| Crystal | Space group | Method | Result |
|---|---|---|---|
| monoclinic BeCuGaSe₃ | Cc, monoclinic | r2SCAN+rVV10 | ΔHf -0.7 eV/atom |
| tetragonal CdGe₂P₄Zn | I4̄, tetragonal | HSE06 | calculated minimum vertical gap between the valence and conduction bands 1.89 eV; crystal density 4.36 g/cm³; signed distance to the hull of all other phases (positive above) 10 meV/atom |